{"compound": "beta-MoGe2", "system": "La incorporated on the Mo sublattice (La_Mo), 1 in 9", "method": "GGA-PBEsol", "substitution energy [eV]": 2.31}
{"compound": "intermetallic LaZnAl", "space_group": "P4/nmm", "system": "Y incorporated on the La sublattice (Y_La), 25% Y", "method": "v2-sregTM", "density of states within about 0.4 eV of the Fermi level [states/eV per atom]": 0.813}
{"compound": "strontium palladium indium silicide SrPd2InSi", "space_group": "P4/nmm", "system": "neutral antisite Pd on the In sublattice (Pd_In), 30-atom cell", "method": "GGA-PBEsol", "density of states within about 0.4 eV of the Fermi level [states/eV per atom]": 0.517}
{"compound": "Zr2V2CuAg3Ga8", "space_group": "Fmm2", "method": "GGA-PBEsol", "volume [Å³/atom]": 15.9}
{"compound": "intermetallic Pt2AuZn", "space_group": "P4/mmm", "method": "GGA-PBEsol", "density of states within about 0.4 eV of the Fermi level [states/eV per atom]": 0.431}
{"compound": "cobalt silicide Co3Si", "space_group": "Cmcm", "system": "(010)-oriented surface, 3.7 Å film", "method": "HSE06 hybrid DFT", "remark": "doubtful: the cells may be in different spin or electronic states, so their differences needn't come from the stated change", "density of states within about 0.2 eV of the Fermi level [states/eV per atom]": 0.170, "spin polarisation near the Fermi level [%]": 56.20, "largest spin moment on one atom [μB]": 1.825}
{"compound": "intermetallic Co4Ni", "space_group": "Immm", "system": "(010)-oriented surface, 5.2 Å film", "method": "GGA-PBEsol", "work function [eV]": 4.91}
{"compound": "hafnium zirconium titanium nitride HfZr2Ti2N5", "space_group": "I4mm", "system": "(110)-oriented surface, 8.9 Å film", "method": "r2SCAN meta-GGA", "remark": "doubtful: it includes the strain energy of another functional's geometry", "surface energy [J/m2]": 1.48}
{"compound": "calcium platinum germanide Ca2Pt2Ge", "space_group": "Fdd2", "system": "(100)-oriented surface, 4.9 Å film", "method": "GGA-PBEsol", "work function [eV]": 3.59}
{"compound": "barium hafnium titanium oxide Ba4Hf3TiO12", "space_group": "Amm2", "system": "neutral antisite Hf on the Ba sublattice (Hf_Ba) (site 1 of 2), 40-atom cell", "method": "GGA-PBEsol", "mean outward shift of the defect site's first shell of neighbours [Å]": -0.092, "largest shift of a host atom [Å]": 0.690}
{"compound": "niobium iron phosphide Nb4FeP", "space_group": "P4/mcc", "system": "Ta incorporated on the Nb sublattice (Ta_Nb), 1 in 16", "method": "HSE06 hybrid DFT", "density of states within about 0.4 eV of the Fermi level [states/eV per atom]": 0.628}
{"compound": "intermetallic Co2NiCu3Al6", "space_group": "Cm", "method": "HSE06 hybrid DFT", "remark": "doubtful", "largest spin moment on one atom [μB]": 1.475}
{"compound": "intermetallic Mg6Pt5Ag", "system": "(001)-oriented film, about 14 Å thick ({101} on the underlying tetragonal axes), with In for the outermost Mg", "method": "GGA-PBEsol", "density of states within about 0.2 eV of the Fermi level [states/eV per atom]": 0.299}
{"compound": "Ag3Sn", "space_group": "P63/mmc", "system": "(0001) surface, 9.5 Å film", "method": "PET-MAD-S 1.6 (machine-learned potential)", "surface energy [J/m2]": 0.72}
{"compound": "intermetallic NbMoW2", "space_group": "Imm2", "method": "MACE-MPA-0 (machine-learned potential)", "formation energy [eV/atom]": -0.05}
{"compound": "In4AlP3Sb2", "space_group": "Imm2", "method": "revM11", "theoretical band gap [eV]": 5.39}